Computed values

niobium oxide (Nb2O5) in No. 2; r²SCAN; average Nb Bader charge: 2.89 e; average O Bader charge: -1.16 e
intermetallic Sr2RhSn8 in No. 123; r²SCAN; elastic stiffness constant C11: 93.7 GPa; elastic stiffness constant C12: 39.8 GPa; elastic stiffness constant C13: 36.8 GPa; elastic stiffness constant C33: 92.4 GPa; elastic stiffness constant C44: 30.1 GPa; elastic stiffness constant C66: 37.7 GPa
strontium lead bromide (SrPb3Br8) in No. 166; r2SCAN+rVV10 shifted to the HSE06 gap; direct absorption onset at α = 1 μm⁻¹: 3.91 eV; calculated absorption onset energy minus bandgap: 0.26 eV; direct absorption onset at α = 10 μm⁻¹: 4.74 eV; absorption coefficient at 589 nm from direct transitions: 0.00 per μm; theoretical maximum power conversion efficiency of a 0.5 μm thick solar cell from direct absorption: 0.1 %
platinum iridium telluride (Pt3IrTe8) in No. 12; r2SCAN+rVV10; mean imaginary part of the interband dielectric function from 800 to 2500 nm: 30
intermetallic Pd3PtAl4 in No. 146; r²SCAN; volume per atom: 14.4 Å3/atom
intermetallic Li4Mg2HgGa in No. 115; r²SCAN; reflectance at 450 nm: 62 %; reflectance at 550 nm: 29 %; reflectance at 633 nm: 63 %; reflectance at 650 nm: 71 %
barium niobium tungsten nitride (Ba2NbWN5) in No. 36; r²SCAN; r2SCAN-calculated gap in the absence of spin-orbit effects: 2.16 eV
intermetallic HfIr3Ga2 in No. 123; r²SCAN; mean Bader atomic volume of hafnium: 12.2 Å³; mean Bader atomic volume of iridium: 19.2 Å³; mean Bader atomic volume of gallium: 9.9 Å³
TaVGe in P4/nmm; r²SCAN; Fermi-level density of states g(EF) in the presence of SOC: 0.44 per eV per atom
intermetallic Pd9Au2Sn in No. 123; r²SCAN; ε′(633 nm): -11; imaginary relative permittivity (2nk) at 633 nm: 17
Y4Ni2Ag5 in P2/m; r²SCAN; elastic stiffness constant C44: 30.0 GPa; elastic stiffness constant C55: 25.7 GPa; elastic stiffness constant C66: 27.2 GPa; elastic stiffness constant C15: -5.3 GPa; elastic stiffness constant C25: -1.6 GPa; elastic stiffness constant C35: 5.9 GPa
Y4IrSeS2 in No. 10; r²SCAN; imaginary dielectric function ε2 (interband only) at 3 eV: 6.8; imaginary dielectric function ε2 (interband only) at 5 eV: 8.1
manganese tungsten oxide (Mn2WO5) in No. 15; r2SCAN+U; magnitude of ms(Mn) with SOC: 4.07 μ_B
calcium molybdenum oxide (CaMo2O4) in No. 59; r2SCAN+U; average Ca Bader charge: 1.61 e; average Mo Bader charge: 1.86 e; average O Bader charge: -1.33 e
intermetallic Sr6MgAu2 in No. 71; r²SCAN; Sr–Au nearest-neighbor distance: 3.16 Å; Mg–Au nearest-neighbor distance: 3.29 Å; Sr–Mg nearest-neighbor distance: 3.61 Å
VBi in Pmma; r2SCAN+rVV10; mean Bader atomic volume of vanadium: 13.4 Å³; mean Bader atomic volume of bismuth: 32.4 Å³